Q: What does DFT (r2SCAN) give for Ge on Si's site at the perfect screw dislocation in Si (space group Fd-3m) (Burgers vector 1/2⟨110⟩, line along ⟨110⟩, core structure: glide set, reconstructed with a double period, one defect per 15.4 Å of line)?
A: The distance from Ge to its nearest atom (at the core, charge 0) is 2.40 Å, the Löwdin charge of Ge (at the core, charge 0) is -0.09 e, the distance of its best site from the core's centre (charge 0) is 2.8 Å and the excess Voronoi volume of its best site in the clean core (charge 0) is 4.8 %.